Simulation summary

- O vacancy with added H near the interface of SiO2 on the polar faces of 4H-SiC (model 3), a-SiO₂, 0.8 Å from interface 1 with the Si-terminated (0001) face of 4H-SiC: r2SCAN (remark: one site in one model; its depth differs with its charge; the same calculation in HSE06 missed its lab check) thermodynamic charge-state transition energy (+1/0) measured from the valence band top of 4H-SiC 1.39 eV, thermodynamic charge-state transition energy (0/-1) measured from the valence band top of 4H-SiC 2.47 eV
- ZrSiO₄ in No. 141, P-N pair (PSi–NO), charge +1, spin 1/2, about Cs symmetry, nucleus: P with 3 O at 1.54 Å and 1 N at 1.63 Å, part of the defect, 1.63 Å from the atom with the most spin: r2SCAN on HSE06 geometries local spin population from Voronoi analysis 0.009 electrons
- pristine (111) facet of Pt, ordered monolayer of the phosphonic acid C7H9O3P (R-PO(OH)2 → RPO3H* + ½ H2, R = benzyl): rev-vdW-DF2 (remark: not checked against measurements; a small difference, which magnifies errors; at one density or more, includes a rearrangement of the surface) energy change per molecule added on taking the packing density from 3.75 to 4.28 per nm² (negative if energy is released) -0.3 eV
- α-cristobalite SiO₂ (101) with silanol number α_OH = 4.9 nm⁻² (single silanols), F atom (bonded to P; one of 5 alike) of intact adsorbed PF5, θ = 0.61 nm⁻²: PBEsol ΔSCF on r2SCAN+rVV10 geometries (remark: not checked against measurements; at best metastable, as a reacted form is lower) F 1s core-level shift vs. the mean of the 5 F atoms bonded to P in gas-phase PF₅ -1.77 eV